With hybrid DFT (HSE06), we obtain for a defect pair of a substitutional Ag impurity at the Zn site and a Zn vacancy in zinc oxide (ZnO) (charge +1, spin 1, about C1 symmetry, nucleus: Zn with 4 O at 1.94 to 2.02 Å, 3.97 Å from the atom with the most spin) (remark: the ground state is unsure) a CQ(⁶⁷Zn) of 18.5 MHz, an EFG asymmetry parameter η of 0.30, a N↑ − N↓ in the atom's Voronoi cell of 0.007 electrons, a Ns↑ − Ns↓ in the atom's PAW sphere of -0.005 electrons, a p-orbital spin population in the atom's PAW sphere of -0.005 electrons and a d-orbital spin population in the atom's PAW sphere of 0.018 electrons. With LAK on r²SCAN geometries, we obtain for amorphous indium-zinc oxide (1:3 In:Zn) (defectless) (remark: such values missed their lab check; a learned potential made the glass) a per-sample mean magnitude of the ¹⁷O nuclear quadrupole coupling constant C_Q, averaged across 7 quenched samples of 2.31 MHz, a smallest site-averaged ¹⁷O C_Q magnitude among 7 quenched models of 2.21 MHz, a mean absolute C_Q(¹⁷O), max. of 7 quenched samples of 2.44 MHz, a 1σ sample-to-sample spread in the mean absolute ¹⁷O quadrupolar coupling constant C_Q across 7 quenched samples of 0.10 MHz, an average absolute ⁶⁷Zn quadrupole coupling constant C_Q over 7 quenched models of 20.9 MHz and a mean size of the quadrupole coupling C_Q of ⁶⁷Zn, lowest of 7 quenched samples of 19.3 MHz. Calculations on an O atom (bonded to 3 Ga; 3.79 Å from the defect) at interstitial H (charge +1; as a hydroxyl; nearest metals Ga at 2.4 Å, Ga at 2.5 Å, Ga at 2.7 Å, Ga at 2.7 Å and In at 3.5 Å) in amorphous indium-gallium oxide (1:5 In:Ga) with DFT (r2SCAN) (remark: such values missed their lab check; a learned potential made the glass; includes a lasting rearrangement of the glass) yield a ¹⁷O QCC (C_Q) of 5.66 MHz and an EFG asymmetry parameter η of 0.85. Calculations on ZnS with 50% cation-site Cd doping in the layered-hexagonal (h-BN-type) phase, layers held planar (fully relaxed Zn24Cd24S48 supercell, one special quasi-random structure) with DFT (PBEsol) (remark: not checked against measurements) yield a relative energy (wurtzite phase = 0) of 257.5 meV per formula unit.